Simulation summary

surface reaction Ru(C$_{2}$H$_{5}$)Cl(CO)$_{3}$_ads → RuCl(CO)$_{3}$_ads + C$_{2}$H$_{5}$_ads over Ru(0001) / harmonic transition-state theory on r2SCAN+rVV10//rev-vdW-DF2 (remark: the same calculation in rev-vdW-DF2 missed its lab check on barriers; only an estimate, as no saddle converged) / log10 of the backward rate constant in s⁻¹ (300 °C, per site at unit coverages): -4.6
HCl(a) → Cl(a) + H(a) on the Mo(110) surface predosed with oxygen to a coverage of 10.7 atoms/nm², slab area 1.12 × 10⁻¹⁴ cm² per cell / harmonic transition-state theory on rev-vdW-DF2 (remark: this method missed its lab check on clean surfaces' barriers; the layer rearranges into a lower form than its reference; the layer has a lower arrangement that the search missed; the saddle is mainly another motion than the bond's breaking) / log10 of the backward rate constant in s⁻¹ (300 °C, per site at unit coverages): -3.3
elementary step SiF* + H* → HF* + Si* on tetragonal MoSi$_{2}$(112) with Si termination / harmonic transition-state theory on RPBE//rev-vdW-DF2 / log10 of the backward rate constant in s⁻¹ (300 °C, per site at unit coverages): 5.4